First-principles data

4H-SiC, interstitial Mo, 4H polytype, charge +3, spin 3/2, about C3v symmetry, nucleus: C with 4 Si at 1.84 to 1.90 Å, 3.97 Å from the atom with the most spin, mean of 3 alike
functional: DD-PBE0 on HSE06 geometries
remark: the ground state is unsure
isotropic ¹³C hyperfine coupling a: 4.65 MHz
axial ¹³C hyperfine coupling b (A∥ = a + 2b): 0.92 MHz
net spin on the atom (in its Voronoi cell): 0.022 electrons

C (space group Fd-3m), S on C's site next to a vacancy of C, charge -1, spin 1/2, about D3d symmetry, nucleus: C with 4 C at 1.54 to 1.55 Å, 5.67 Å from the atom with the most spin, mean of 6 alike
functional: HSE06
isotropic ¹³C hyperfine coupling a: 5.32 MHz
axial ¹³C hyperfine coupling b (A∥ = a + 2b): 0.49 MHz
net spin on the atom (in its Voronoi cell): 0.004 electrons
net s spin on the atom (in its PAW sphere): 0.001 electrons
net p spin on the atom (in its PAW sphere): 0.002 electrons

β-Ga2O3 (space group C2/m), C on O's site next to Li on Ga's site, charge +1, spin 1/2, on the Ga site with 6 O at a mean 2.00 Å and the O site with 4 Ga at a mean 2.01 Å, about Cs symmetry, nucleus: C with 2 O at 1.39 Å, 1 Ga at 2.01 Å and 1 Li at 2.11 Å, part of the defect and with the most spin
functional: DD-PBE0 on HSE06 geometries
remark: this charge is never the stable one
isotropic ¹³C hyperfine coupling a: 155 MHz
axial ¹³C hyperfine coupling b (A∥ = a + 2b): 69.4 MHz
net spin on the atom (in its Voronoi cell): 0.605 electrons

ordered Hf0.5Zr0.5O2 (space group Pc, monoclinic), Hf-site Si next to O-site C, polar orthorhombic phase, Hf and Zr in alternate (001) planes, charge +1, spin 1/2, on the O site with 2 Hf and 1 Zr at a mean 2.11 Å, about C1 symmetry, nucleus: C with 1 O at 1.44 Å, 1 Si at 1.85 Å and 1 Zr at 2.45 Å, part of the defect and with the most spin
functional: HSE06
isotropic ¹³C hyperfine coupling a: 103 MHz
axial ¹³C hyperfine coupling b (A∥ = a + 2b): 69.6 MHz
net spin on the atom (in its Voronoi cell): 0.750 electrons
net s spin on the atom (in its PAW sphere): 0.027 electrons
net p spin on the atom (in its PAW sphere): 0.373 electrons